Ru(0001), with a quarter layer of O in hcp hollows (2×2), C atom (bonded to 3 H and N; C-N 1.45 Å; one of 2 alike) of intact adsorbed SiMe2(NMe2)2, coverage 0.99 per nm²
functional: r2SCAN+rVV10
shortest C–H bond length: 1.09 Å
distance from C to its farthest bonded H neighbor: 1.10 Å
vertical distance above the highest heavy atom of the adsorbate-free surface: 2.7 Å

α-cristobalite SiO2(101) with 4.9 single silanols per nm², C atom (in C3H8ClOSi; bonded to 2 H, C and Si) of the adsorbed product of the step O-Si(nPr)Cl2* + H2O → O-Si(nPr)Cl(OH)* + HCl (earlier: Si(nPr)Cl3 binds at O-H and loses Cl as HCl), coverage 0.61 per nm²
functional: r2SCAN+rVV10
remark: the product may have lower forms
shortest C–H bond length: 1.09 Å
distance from C to its farthest bonded H neighbor: 1.10 Å
d(C–C): 1.54 Å
d_C-Si: 1.84 Å
vertical distance above the highest heavy atom of the adsorbate-free surface: 2.2 Å